Computed values

An In atom (with a share of the trapped electrons; neighbours O at 2.20, 2.23, 2.25 and 2.28 Å; nearest metal Zn at 2.56 Å; 2.7 Å from the defect) at interstitial H (charge -1; as a hydroxyl; nearest metals Zn at 2.5 Å, Zn at 2.7 Å, In at 2.7 Å, In at 3.0 Å and In at 3.0 Å) in amorphous indium zinc oxide with an atomic In:Zn ratio of 2:1 was studied in DFT-r2SCAN (remark: not checked against measurements; a learned potential made the glass; the structure isn't a minimum in HSE06; it may ionize in a larger cell; metals trap two of the electrons, and in HSE06 such forms are almost never as stable as charge +1; includes a lasting rearrangement of the glass; without the cell's charged background, about 0.2 eV higher per unit of positive charge; with the core hole its sign may differ), where its initial-state In 1s binding energy relative to the average for indium in the defect-free film equals 0.14 eV and its In 1s binding energy shift without final-state effects, relative to the same atom in the absence of the defect equals -0.17 eV.